DFT results

| formula | space group | case | method | result |
|---|---|---|---|---|
| B2 CoSi | - | ISPIN = 1 | HSE06 | computed bandgap energy 0.00 eV |
| manganese cobalt boride MnCoB2 | Pmc21 | 8 GPa | PBEsol | cell volume per atom 7.6 A^3/atom |
| intermetallic Zr6TiV3Ag2 | I4mm | - | SevenNet-l3i5 (machine-learned potential) | cell volume per atom 19.2 A^3/atom |
| Sn5Ge4Si | Cm | - | r2SCAN | lattice constant a 14.24 Å; lattice constant b 4.318 Å; c 10.56 Å; mass density 5.340 g cm⁻³; mean NN distance 2.557 Å; conventional unit cell angle β 119.1 ° |